{"formula": "intermetallic PtInSn", "sg": "F-43m", "xc": "r2SCAN, from the optical spectrum", "plasma frequency ωp of the free electrons [eV]": 6.79}
{"formula": "lithium bismuth sulfide Li3BiS3", "sg": "P21/m", "xc": "r2SCAN+rVV10", "separation ΔE between the top valence band and the next lower band at the hole band edge [eV]": 0.22, "closest approach in energy of the next band to the lowest conduction band in the vicinity of the CBM [eV]": 0.04, "smallest energy separation to the next band among states near the valence band maximum [eV]": 0.14, "mean in-plane effective mass of electrons me* [mₑ]": 0.23}
{"formula": "sodium cerium nitride NaCe2N3", "sg": "Immm", "xc": "r2SCAN", "mean atomic volume [Å³/atom]": 15.6}
{"formula": "CsTlSb2O4", "sg": "C2", "xc": "HSE06", "calculated minimum direct band gap [eV]": 3.43}
{"formula": "intermetallic Pr2MgPd4Ag2", "sg": "C2/m", "xc": "r2SCAN", "mean atomic volume [Å³/atom]": 19.8}
{"formula": "intermetallic YRh2Zn", "sg": "P4/mmm", "xc": "r2SCAN", "calculated electronic band gap [eV]": 0.00}
{"formula": "B2 ScZn", "sg": "Pm-3m", "xc": "r2SCAN", "Drude plasma frequency calculated with r2SCAN [eV]": 4.75, "line resistivity at 8 nm linewidth and 300 K (square cross-section, r2SCAN) [μΩ-cm]": 30.8, "electrical resistivity due to phonon scattering at 77 K, calculated with Ziman's formula and the r2SCAN functional [μΩ-cm]": 3.23, "r2SCAN phonon-limited TCR at 300 K [% per K]": 0.36, "electron mean free time in the Drude model at 300 K [fs]": 10.6, "maximum-to-minimum directional resistivity ratio from the r²SCAN functional": 1}
{"formula": "actinium copper iodide Ac2Cu2I", "sg": "P-6m2", "xc": "r2SCAN+rVV10", "mean atomic volume [Å³/atom]": 29.8}